DFT results

Task: estimate the PBEsol result for the tetragonal TaNbN(1 0 0) surface (P4/nmm, No. 129) (6.2 Å thick layer).
Answer: workfunction 3.70 eV

Q: What does PET-OMAD-S+D3(BJ) (machine-learned potential) give for tetragonal Si5GeN8 (I-4, No. 82)?
A: The heat of formation is -1.10 eV per atom.

Q: What does PET-OMat-S (machine-learned potential) give for tetragonal CuAgAl2S4 (I-4, No. 82)?
A: The atomic volume is 20.1 Å³ per atom.

Task: estimate the PBEsol result for monoclinic MgCd2Hg3O6 (Cm, No. 8).
Answer: theoretical band-gap energy 0.00 eV

Task: estimate the PBEsol result for neutral antisite tungsten on the titanium sublattice (W_Ti) in hexagonal TiW2CN2 (P-6m2, No. 187) (periodic cell with 24 atoms).
Answer: density of states within about 0.4 eV of the Fermi energy 0.150 states/eV per atom

Task: estimate the MS2 result for orthorhombic Ta2Si (Ibam, No. 72) (-1% biaxial strain in the (100) plane).
Answer: density of states within about 0.4 eV of the Fermi energy 0.558 states/eV per atom

Q: What does PET-MAD-S 1.6 (machine-learned potential) give for GaAl3S6 (Cm)?
A: The atomic volume is 18.9 Å³ per atom.

Task: estimate the PBEsol result for the (110) surface of SiO2 (I-4) (18.8 Å film).
Answer: theoretical band-gap energy 3.80 eV
Experimentally, bulk SiO2 (phase not stated) has a band gap of 8.95 eV.